Computed values

formula  space group  system  method  remark  result
magnesium gallium technetium nitride (MgGa₁₄TcN₁₆)  Cm, No. 8  -  HSE06 hybrid DFT  -  calculated band gap 1.75 eV
NiPtGe  P4/nmm  -  r2SCAN meta-GGA  -  magnetic moment 0.00 μB per atom
hafnium indium nitride (Hf₈In₄N₅)  P6̄m2, No. 187  -  r2SCAN meta-GGA  -  magnetic moment 0.00 μB per atom
Cs₆Ag₃Ta₂SbTe₁₂  C2/c, No. 15  -  r2SCAN+rVV10  -  formation energy -0.73 eV per atom
LiGdZn6Ni8(CN)32  P222  -  r2SCAN meta-GGA  -  density 2.41 g/cm³; energy above competing phases 260 meV/atom; cohesive energy 5.49 eV/atom
CaSiO3  Cmcm  -  HSE06 hybrid DFT  -  calculated least direct gap 6.47 eV
Cu₂₅As₂Se₁₀  P1, No. 1  -  DFT (PBEsol)  -  magnetic moment 0.00 μB per atom
Ni(NO₃)₂(012̄) surface  P1̄, No. 2  -  r2SCAN+U+rVV10  -  surface energy 0.25 J/m²
Ti₄CuAu₃ intermetallic  Pmm2, No. 25  -  DFT-LDA  -  shear modulus 63 GPa; Young's modulus 169 GPa
Hg₂CdZnSeS₃  Cm, No. 8  -  r2SCAN meta-GGA  -  shear modulus 18 GPa; Young's modulus 50 GPa
VSbO4  I41/amd  -  HSE06 hybrid DFT  -  calculated least direct gap 2.41 eV; calculated band gap with spin-orbit coupling 2.38 eV
Ba2ZrO3  Immm  -  r2SCAN meta-GGA  -  volume 19.2 Å³ per atom
aluminum hafnium oxide (Al₂HfO₅)  Cmcm, No. 63  -  r2SCAN meta-GGA  -  shear modulus 85 GPa; Young's modulus 220 GPa
NiCuZn2  Pmmn  (001) surface, no spin  r2SCAN meta-GGA  -  surface energy 1.31 J/m²
LaCo2B2  I4/mmm  (001) surface, another cut, no spin  r2SCAN meta-GGA  -  surface energy 1.74 J/m²
tantalum cobalt boride (TaCoB)  Pnma, No. 62  -  r2SCAN meta-GGA  the magnetic order is undecided  magnetic moment 0.14 μB per atom
α-Cr₂O₃(011̄2) surface  -  -  the study of adsorption in HSE06+D4 (starting from r2SCAN's structures)  -  adsorption energy of H by HSE06+D4 -0.16 eV
gallium chromium sulfide (Ga₂Cr₅S₈)  C2/m, No. 12  -  r2SCAN meta-GGA  -  volume 18.9 Å³ per atom
tantalum tungsten nitride (Ta₃W₈N₁₈)  Amm2, No. 38  (302)-oriented surface  r2SCAN meta-GGA  -  surface energy 2.55 J/m²
Ca₄Ga₂As₂S₃  R3̄m, No. 166  -  r2SCAN meta-GGA  -  volume 23.0 Å³ per atom
ZnS₂O₇  P2₁/c, No. 14  -  r2SCAN meta-GGA  -  calculated least direct gap 5.55 eV
cobalt silicide (Co₃Si)  Fm3̄m, No. 225  -  revTPSS  -  formation energy -0.35 eV per atom
CsThCuPo₃(023) surface  Cmcm, No. 63  -  r2SCAN+rVV10  -  surface energy 0.42 J/m²
HfTaSnB3  Cmcm  (010) surface  the study of adsorption in HSE06+D4 (starting from r2SCAN's structures)  -  adsorption energy of CO by HSE06+D4 -0.10 eV
NaIr2Si2  P4/nmm  -  r2SCAN meta-GGA  -  volume 16.2 Å³ per atom
NaGdI4  P2/m  -  HSE06 hybrid DFT  -  magnetic moment 0.00 μB per atom
Sc₅MgCu₄ intermetallic  P4/m, No. 83  -  r2SCAN meta-GGA  -  volume 18.5 Å³ per atom
CsCoSiO₄  Pna2₁, No. 33  -  r2SCAN+U  -  density 3.96 g/cm³; energy above competing phases 38 meV/atom
LuZnAsO  P4/nmm  -  HSE06 hybrid DFT  -  magnetic moment 0.00 μB per atom
vanadium molybdenum oxide (V₂Mo₃O₁₂)  C2/c, No. 15  -  r2SCAN+U  -  largest atomic moment 0.96 μB; magnetisation 0.00 T; lead of parallel spins over the best other order -14 meV per magnetic atom
GdBi₁₁O₁₂(CO₃)(SO₃)₅  P1, No. 1  -  r2SCAN meta-GGA  the magnetic order is undecided  largest atomic moment 6.89 μB; magnetisation 0.12 T; lead of parallel spins over the best other order 0.0 meV per magnetic atom
lanthanum niobium oxide (LaNb₇O₁₉)  P321, No. 150  -  r2SCAN meta-GGA  -  magnetic moment 0.00 μB per atom